Calculated properties

We ran DFT-r2SCAN on Pt<sub>2</sub>Li<sub>5</sub>H<sub>9</sub> (I4/mcm, #140) and found that its m<sub>h</sub> (∥ ab) is 2.1 m₀ and its effective mass of holes in the c direction is 0.93 m₀.
When Sn<sub>8</sub>FeCa<sub>4</sub> (Pmm2, #25) is calculated with DFT-r2SCAN, the DOS at the Fermi level (SOC included) is 0.55 per eV per atom.
We ran DFT-r2SCAN on Pt<sub>3</sub>PdMo<sub>2</sub> (Pmm2, #25) and found that its ω<sub>p</sub> is 5.54 eV, its Fermi-surface rms average of v<sub>F</sub> is 5.30 ×10⁵ m/s, its ρλ is 9.12 ×10⁻¹⁶ Ω m², its minimum unscreened plasma frequency is 3.96 eV, its plasma frequency along the direction where it is highest is 7.26 eV and its best-axis ρλ is 5.56 ×10⁻¹⁶ Ω m².
When AlNb<sub>2</sub>TiB<sub>8</sub> (P6/mmm, #191) is calculated with DFT-r2SCAN, the average Bader charge of Ti is 1.52 e, the average Bader charge of Nb is 1.37 e, the average Bader charge of Al is 2.35 e and the average Bader charge of B is -0.83 e.
When WCrGaO<sub>6</sub> (P4<sub>2</sub>nm, #102) is calculated with r²SCAN+U, the average Bader charge of Ga is 2.06 e, the average Bader charge of Cr is 1.93 e, the average Bader charge of W is 3.26 e and the average Bader charge of O is -1.21 e.
We ran DFT-r2SCAN on ordered Rb<sub>0.2</sub>K<sub>0.8</sub>H (C2/m, #12) and found that its b-axis electron effective mass is 0.50 m₀, its electron effective mass at 12° from [101] is 0.53 m₀ and its electron effective mass at 8° from [10−1] is 0.56 m₀.
We ran DFT-r2SCAN on Nd<sub>6</sub>Si<sub>4</sub>S<sub>17</sub> (P-1, #2) and found that its avg. Bader vol. (Nd) is 19.4 Å3, its avg. Bader vol. (Si) is 5.4 Å3 and its avg. Bader vol. (S) is 29.0 Å3.
When Nb3Pt2N (P4132) is calculated with DFT-r2SCAN, the DOS at the Fermi level (SOC included) is 0.66 per eV per atom and the binding energy per atom relative to free atoms (SOC included) is 6.59 eV per atom.
We ran r²SCAN+rVV10 on NbTlRb<sub>2</sub>S<sub>4</sub> (I-4, #82) and found that its E<sub>hull</sub> is 88 meV per atom, its atomization energy per atom is 4.04 eV per atom, its volumetric mass density is 3.72 g/cm³ and its formation energy with SOC is -1.133 eV per atom.
We ran DFT-r2SCAN on Ag<sub>5</sub>Mg<sub>7</sub>Ba (Imm2, #44) and found that its unscreened free-carrier plasma energy ħω_p is 4.47 eV, its first (lowest) plasmon energy is 9.15 eV, its localized surface plasmon resonance quality factor −ε<sub>1</sub>/ε<sub>2</sub> at 633 nm is 2.2, its solar absorptivity of the opaque material is 19 %, its T<sub>vis</sub> of a 10 nm film is 41 % and its width of the hyperbolic region is 0.00 eV.
When Ir<sub>2</sub>K<sub>3</sub>H<sub>9</sub> (P6<sub>3</sub>/mmc, #194) is calculated with DFT-r2SCAN, the electron DOS effective mass is 2.5 m₀, the electron effective density of states (Nc) at 300 K is 1e+20 cm⁻³, the splitting between the lowest and second-lowest conduction bands is 0.29 eV, the density-of-states mass m<sub>d</sub>* for holes is 43 m₀, the hole effective density of states (Nv) at 300 K is 7e+21 cm⁻³ and the energy separation between the two highest valence bands is 0.00 eV.
We ran r²SCAN shifted to the HSE06 gap on GaGd<sub>2</sub>SbO<sub>7</sub> (Imma, #74) and found that its n<sub>∞</sub> is 1.99, its high-frequency relative permittivity is 3.98, its n(589 nm) is 2.03, its static electronic birefringence is 0.027, its birefringence at a wavelength of 589 nm is 0.029 and its Abbe value is 40.